Simulation summary

crystal, space group, case, method, result
CsBiN, C2/m, "(010) biaxial strain, ε = +2%", DFT-r2SCAN, longest Cs bond length in the first coordination shell 3.375 Å; out-of-plane strain normal to (010) -1.456 %
CsI2, C2/m, +1% biaxial strain in the (100) plane, DFT-r2SCAN, longest Cs bond length in the first coordination shell 4.346 Å; out-of-plane strain normal to (100) -0.555 %